Calculated properties

Task: estimate the r2SCAN+rVV10 result for Hf3TeBr7 (space group Cm).
Answer: electrons per atom (filled shells, Hf 5d) 2.8, electrons per atom (filled shells, Te 5s) 1.8, band centre from the valence band top (filled shells, Te 5s) -11.06 eV, electrons per atom (filled shells, Te 5p) 4.3, band centre from the valence band top (filled shells, Te 5p) -2.50 eV and electrons per atom (filled shells, Br 4p) 5.3

Q: What does r2SCAN+rVV10 give for TlGdSe2 (space group R-3m)?
A: The electrons per atom (filled shells, Se 4p) is 4.6 and the band centre from the valence band top (filled shells, Se 4p) is -2.54 eV.

Q: What does r2SCAN+rVV10 give for C5H9ClN6O2 (space group P2_1)?
A: The electrons per atom (filled shells, C 2p) is 2.5, the band centre from the valence band top (filled shells, C 2p) is -5.60 eV, the electrons per atom (filled shells, H 1s) is 0.6, the band centre from the valence band top (filled shells, H 1s) is -6.62 eV, the electrons per atom (filled shells, O 2p) is 4.1 and the band centre from the valence band top (filled shells, O 2p) is -4.50 eV.

Task: estimate the r2SCAN meta-GGA result for Cs3NbF6 (space group P-1).
Answer: electrons per atom (filled shells, Cs 5p) 5.9, band centre from the valence band top (filled shells, Cs 5p) -10.23 eV, electrons per atom (filled shells, Nb 4d) 3.0, band centre from the valence band top (filled shells, Nb 4d) -3.25 eV, electrons per atom (filled shells, F 2p) 5.7 and band centre from the valence band top (filled shells, F 2p) -6.51 eV